Sr2LuAgF8 [I4/mmm] / LDA (remark: doubtful) / hole mass (harmonic mean over directions) 6.849 m_e